Calculated properties

HSE06 gives cubic MgZrRu4 (F-43m) (lattice parameters set to MgZrCo4 values) a lowest Γ-point phonon frequency excluding acoustic modes (imaginary reported as negative) of 104.6 cm^-1.